Computed values

Formula, Case, Method, Remark, Largest displacement of O from its ideal site [Å]
anatase-phase TiO₂ in which 1 Be and 2 Sb replace Ti atoms in a cell of 16 formula units, "lowest-energy configuration found, zero stress, space group P1", r2SCAN+rVV10, not checked against measurements, 0.32
Ba-substituted perovskite SrTiO₃ (4 Ba on Sr sites per 8 formula units), "one quasi-random cell, (110) film at -2% biaxial strain, space group Ama2", r2SCAN+rVV10, not checked against measurements; for one orientation of the dopants, 0.05
Ruddlesden-Popper-type Sr₅Ti₄O₁₃ with lead substituting for 4 of the strontium atoms in 2 formula units, "lowest-energy config. found, stress = 0, SG P1̄", r2SCAN+rVV10, not checked against measurements, 0.65
Nb-substituted perovskite KTaO₃ (4 Nb on Ta sites per 8 formula units), "single SQS, unstressed, space group Cc (No. 9)", r2SCAN+rVV10, not checked against measurements, 0.01